According to LAK on r²SCAN geometries, a Zn atom (bonded to 4 O; 3.03 Å from the defect) at an O vacancy holding two H (charge +2; as one H on metal and a hydroxyl; the missing O was bonded to 3 In and 1 Zn; nearest metals In at 2.0 Å, In at 2.3 Å, In at 2.4 Å, Zn at 2.4 Å and Zn at 3.0 Å) in amorphous InGaZnO4 (remark: such values missed their lab check; a learned potential made the glass) has a ⁶⁷Zn NQCC (C_Q) of -15.4 MHz.